Computed values

2H-tungsten disulphide was studied in rVV10, where its elastic constant C33 equals 57.36 GPa, its elastic constant C44 equals 14.35 GPa and its Poisson's ratio (Hill average) equals 0.233.

Within DFT-LDA, WMoTe4 (P-6m2) is found to have an elastic constant C33 of 53.90 GPa, an elastic constant C44 of 27.52 GPa and a Poisson's ratio (Hill average) of 0.171.

Within DFT (PBE), MgHg₂N₂ (P3̄m1, no. 164) is found to have an elastic constant C33 of 139.3 GPa, an elastic constant C44 of 28.65 GPa, a Poisson's ratio (Hill average) of 0.342, a longitudinal speed of sound in a polycrystal of 3.613 km/s, a transverse speed of sound in a polycrystal of 1.770 km/s and an elastic Debye temperature of 241.7 K.

Within PBE+D3(BJ), ZrSSe (P3m1, no. 156) is found to have an elastic constant C33 of 47.43 GPa and an elastic constant C44 of 13.35 GPa.